Calculated properties

formula; symmetry; functional; logarithmic volume derivative of the magnetic moment; hydrostatic bulk modulus [GPa]
Sc12TiAl3; P4/mmm; r2SCAN meta-GGA; 1.20; 63.6
Ti3Cu2Zn; P4/mmm, No. 123; r2SCAN meta-GGA; 1.03; 130